We ran rev-vdW-DF2 on CH3NHCH_ads on tungsten (110) and found that its nearest-neighbour C_ads–W_surf distance is 2.13 angstrom, its nearest-neighbour N_ads–W_surf distance is 2.22 angstrom, its longest C-H bond length in the adsorbate is 1.14 angstrom, its longest C-N bond length in the adsorbate is 1.48 angstrom and its d_N–H of the adsorbed species is 1.02 angstrom.